formula, space group, theory, bulk modulus B [GPa]
BeCo2Ge2, P-4c2, DFT (r2SCAN), 157